ωB97X-D3(BJ) run on gaseous B(iPr)Cl2⁻, doublet, anion of: dichloro(isopropyl)borane finished: boron–carbon distance (centre to ligand) = 1.610 angstrom, boron–chlorine distance (centre to ligand) = 1.874 angstrom, smallest angle between B–C and B–Cl bonds at the same B atom = 113 deg, maximum C-B-Cl angle = 114 deg, θ(Cl–B–Cl) = 111 deg
ωB97X-D3(BJ) run on reactant complex of the gas-phase ligand exchange Pt(CH3)3Cp + BH3 → PtH(CH3)2Cp + BH2CH3, singlet finished: boron–carbon distance for the bond that the reaction forms = 3.63 angstrom, Mayer bond order of the B–C bond formed in the reaction = 0.00
ωB97X-D3(BJ) run on gaseous BMe3(PH3), name: trimethyl(phosphine)boron finished: boron–carbon distance (centre to ligand) = 1.623 angstrom, distance between the boron and phosphorus atoms = 2.011 angstrom, θ(C–B–C) = 114 deg, C-B-P bond angle = 104 deg
ωB97X-D3(BJ) run on gas-phase ligand exchange between B(CH3)3 and Zn(C2H5)2 to form B(CH2CH3)(CH3)2 and Zn(C2H5)(CH3) finished: length of the newly formed B–C bond in the first product = 1.58 angstrom, B–C Mayer bond order in the first product (new bond) = 1.11, Hirshfeld charge q(B) in the first product = 0.20 e, new Zn–C bond length in the second product = 1.94 angstrom, Mayer bond order between the newly bonded Zn and C atoms in the second product = 1.01, Hirshfeld charge at the Zn center of the second product = 0.48 e